DFT results

We ran DFT-HSE06 on vanadium hopping between interstitial positions in rutile germania (space group P4₂/mnm, #136) (path: the lowest for long-range travel along one line, charge +2) (remark: the supercell may bias an open shell's anisotropy; not checked against measurements) and found that its lowest principal value of the saddle's elastic dipole less the ground state's orientation average (positive if it expands the crystal) is -4.1 eV, its middle principal value of the saddle's elastic dipole less the ground state's orientation average (positive if it expands the crystal) is 3.8 eV and its highest principal value of the saddle's elastic dipole less the ground state's orientation average (positive if it expands the crystal) is 12.1 eV. We ran DFT-r2SCAN on As hopping between interstitial positions in sinoite (disilicon dinitride oxide) (path: the lowest for long-range travel along one line, charge +1) (remark: a change of spin could lower the barrier; a rival form or path lies close; not checked against measurements) and found that its lowest principal value of the saddle's elastic dipole less the ground state's orientation average (positive if it expands the crystal) is -4.1 eV, its middle principal value of the saddle's elastic dipole less the ground state's orientation average (positive if it expands the crystal) is 0.2 eV and its highest principal value of the saddle's elastic dipole less the ground state's orientation average (positive if it expands the crystal) is 3.8 eV.